| Crystal | Space group | Case | Functional | Remark | Result |
|---|---|---|---|---|---|
| NdTlS2 | R-3m | - | SCAN+rVV10 | - | electronic DOS in a window of about ±0.4 eV centered on the Fermi energy 0.053 states/eV per atom; near-E_F spin polarization 98.79 %; maximum atom-resolved spin moment 2.638 Bohr magnetons |
| Y10In3Te3 | P-62m | Br at the Te position (Br_Te), substitution level 1/6 | DFT-HSE06 | - | electronic DOS in a window of about ±0.4 eV centered on the Fermi energy 0.575 states/eV per atom |
| Hf2PdSi2 | Immm | Al at the Si position (Al_Si), substitution level 1/16 | DFT-PBEsol | - | electronic DOS in a window of about ±0.4 eV centered on the Fermi energy 0.546 states/eV per atom |
| Ta2WVS8 | P-6m2 | - | r2SCAN+D3(BJ) | doubtful | electronic DOS in a window of about ±0.4 eV centered on the Fermi energy 0.329 states/eV per atom |
| SrNiSi2 | R3m | neutral H interstitial (H_i), 32-atom simulation cell | DFT-r2SCAN | - | electronic DOS in a window of about ±0.4 eV centered on the Fermi energy 0.264 states/eV per atom |
| V2W3C2N3 | P3m1 | B at the N position (B_N) (next to 6 W), substitution level 1/12 | DFT-PBEsol | - | electronic DOS in a window of about ±0.4 eV centered on the Fermi energy 0.217 states/eV per atom |
| La2Rh3Zn | R-3m | neutral H interstitial, 24-atom cell | DFT (LDA) | - | electronic DOS in a window of about ±0.4 eV centered on the Fermi energy 0.454 states/eV per atom |
| ScCu2Si | Cmcm | Sn at the Si position (Sn_Si), substitution level 1/8 | vdW-DF2 | - | electronic DOS in a window of about ±0.4 eV centered on the Fermi energy 0.461 states/eV per atom |